{"formula": "Zr3N(11-21) surface", "sg": "P6_322", "xc": "DFT (LDA)", "surface energy [J/m2]": 2.06}
{"formula": "CsScSeS", "sg": "R3m", "case": "(10-17) surface", "xc": "r2SCAN+rVV10", "surface energy [J/m2]": 0.46}
{"formula": "MgCd2ZnTe4", "sg": "I-4", "case": "(001) surface", "xc": "DFT-r2SCAN", "surface energy [J/m2]": 0.45}
{"formula": "Zr4C3N(01-18) surface", "sg": "R-3m", "xc": "DFT-r2SCAN", "surface energy [J/m2]": 1.66}